With PBE0-D3(BJ)//ωB97X-D3(BJ), we obtain for the H-loss channel giving CHCHCN⁻ in DEA to gaseous CH2=CHCN (parent molecule: acrylonitrile) (remark: not checked against measurements) a thermochemical onset at 0 K of 2.90 eV.
Calculations on dissociative ionization of gas-phase GeHI2 by electron impact to give GeHI⁺ + I + 2e⁻ with PBE0-D3(BJ)//ωB97X-D3(BJ) (remark: not checked against measurements) yield a thermochemical onset at 0 K of 10.42 eV.